Simulation summary

- TlBa$_{2}$SbO$_{6}$ (C2/m, #12): r²SCAN net spin moment 0.0 μB/atom